Calculated properties

At the r2SCAN+D3(BJ) level, InAl3Se4 (P63mc) shows an electron band mass of 0.50 m₀.

According to BLYP, MgPb₂SSe₂ (Cmc2₁) (remark: doubtful: it relaxed to a cell whose proportions differ from the given one's by over 8%) has an electron band mass of 0.45 m₀.

According to WC, CsSbCl6 (R-3) has an electron band mass of 1.08 m₀.

According to PBEsol+D3(BJ), CsKRb2Te2 (P-3m1) has an electron band mass of 0.24 m₀.

At the DFT-LDA level, Cd₂GeN₄Sn (I4̄) shows an electron band mass of 0.09 m₀.

At the GGA-PBEsol level, Au₂Ba₄OS₇Sr (Cm) (remark: doubtful: the gap is so narrow that the bands may be inverted) shows an electron band mass of 0.37 m₀.

According to r²SCAN, AlGa₃In₃P₇ (R3m) has an electron band mass of 0.13 m₀.

According to r²SCAN, Ba₃O₈Ta₂ (R3̄m) has an electron band mass of 0.44 m₀.

According to r2SCAN+D3(BJ), BaHfN₂O₈ (C2/m) (remark: doubtful) has an electron band mass of 1.39 m₀.

At the TASK level, Cd2HgZnTe4 (Amm2) shows an electron band mass of 0.10 m₀.

At the r²SCAN level, BrCl₅Cs₂Pb (I4mm) shows an electron band mass of 0.49 m₀.

At the r²SCAN level, O₆Pd₂RaSr (P3m1) shows an electron band mass of 3.28 m₀.

According to r²SCAN, BrH₄IK₆ (C2/m) (remark: doubtful) has an electron band mass of 0.60 m₀.

At the r²SCAN level, CsCuS (P6₃/mmc) shows an electron band mass of 0.42 m₀.

At the GGA-PBEsol level, Ca₂O₅Sc₂ (P4/mmm) shows an electron band mass of 0.76 m₀.

At the MGGAC level, PtS₄Sn (Imma) shows an electron band mass of 0.50 m₀.